First-principles data

Crystal & Space group & Functional & Remark & ΔH$_{f}$ [eV per atom] \\
\hline
NiPt$_{2}$Y$_{3}$ & P4/mmm & MACE-MPA-0 (machine-learned potential) & - & -0.92 \\
Fe$_{2}$IrRh$_{6}$ & C2/m & DFT (r2SCAN) & - & -0.04 \\
CsGaBiH & P3m1 & hybrid DFT (HSE06) & doubtful: it includes the strain energy of another functional's geometry & -0.31 \\
Ga$_{8}$Sn & I4/mmm & DFT (r2SCAN) & - & 0.16 \\
Co2PdPtNi8 & C2/m & SevenNet-0 (machine-learned potential) & - & 0.04 \\
GaTaO$_{4}$ (gallium orthotantalate) & Pnc2 & DFT (r2SCAN) & - & -2.66 \\
Al$_{3}$IrMg$_{2}$ & P6$_{3}$/mmc & OFR2 & doubtful: it includes the strain energy of another functional's geometry & -0.44 \\
FeTi$_{2}$V$_{3}$ & R-3m & r2SCAN+rVV10 & - & -0.08 \\
ZnGeSbP & I212121 & DFT (PBEsol) & - & -0.03 \\
Ag$_{3}$Al$_{2}$Cu$_{3}$Ni$_{2}$ & Pm & MS-B86bl & doubtful: it includes the strain energy of another functional's geometry & 0.08 \\
Co$_{2}$SnZr$_{2}$ & Cmmm & hybrid DFT (HSE06) & doubtful: it includes the strain energy of another functional's geometry & -0.23 \\
Pb$_{4}$S$_{5}$Se$_{2}$Sn$_{4}$Te & Pm & DFT (LDA) & doubtful: it includes the strain energy of another functional's geometry & -0.50 \\